Simulation summary

We ran DFT-r2SCAN on Nb2IrAl5 [C2/m] and found that its crystal density is 6.733 g/cc, its average nearest-neighbor distance is 2.758 angstrom, its cell parameter a is 9.792 angstrom, its b lattice parameter is 5.601 angstrom, its unit-cell parameter c is 5.515 angstrom and its β (conventional cell) is 123.2 °.
We ran DFT-PBEsol on VAg4 [C2/m] and found that its crystal density is 9.840 g/cc, its average nearest-neighbor distance is 2.819 angstrom, its cell parameter a is 8.991 angstrom, its b lattice parameter is 4.005 angstrom, its unit-cell parameter c is 6.367 angstrom and its β (conventional cell) is 134.8 °.
When rhombohedral CaPdCl6 [R-3m] is calculated with r2SCAN+D3(BJ), the crystal density is 2.663 g/cc, the average nearest-neighbor distance is 2.383 angstrom, the unit-cell parameter c is 6.791 angstrom and the average distance from the Ca site to its 6 nearest neighbors is 2.766 angstrom.
When Sb2GaP2As [Imm2] is calculated with DFT-r2SCAN, the crystal density is 4.734 g/cc, the average nearest-neighbor distance is 2.548 angstrom, the cell parameter a is 3.883 angstrom, the b lattice parameter is 3.923 angstrom, the unit-cell parameter c is 20.73 angstrom and the average distance from the Sb site to its 4 nearest neighbors is 2.717 angstrom.
We ran DFT-PBEsol on In4BiAs2 [P1] and found that its crystal density is 6.964 g/cc, its average nearest-neighbor distance is 2.714 angstrom, its cell parameter a is 6.689 angstrom, its b lattice parameter is 7.133 angstrom, its unit-cell parameter c is 8.681 angstrom and its mean first-shell distance at the In site is 2.886 angstrom.
When monoclinic Fe4Pt3Ni2 [C2/m] is calculated with DFT-PBEsol, the crystal density is 13.63 g/cc, the average nearest-neighbor distance is 2.552 angstrom, the cell parameter a is 8.312 angstrom, the b lattice parameter is 3.667 angstrom, the unit-cell parameter c is 7.822 angstrom and the β (conventional cell) is 108.9 °.
We ran DFT-PBEsol on orthorhombic Fe2AlGe [Fmm2] and found that its crystal density is 7.701 g/cc, its average nearest-neighbor distance is 2.426 angstrom, its cell parameter a is 5.675 angstrom, its b lattice parameter is 11.35 angstrom and its unit-cell parameter c is 11.32 angstrom.
We ran DFT-r2SCAN on Zr2WHf2C5 [R-3m] and found that its crystal density is 10.67 g/cc, its average nearest-neighbor distance is 2.283 angstrom, its cell parameter a is 3.254 angstrom, its unit-cell parameter c is 79.79 angstrom and its average distance from the Hf site to its 6 nearest neighbors is 2.309 angstrom.